Simulation summary

Te2Se, sheet, two layers, turned 180°, Te over Te
functional: HSE06+D3
calculated E_g^dir: 0.991 eV
bilayer E_bind per unit area: 0.227 J/m^2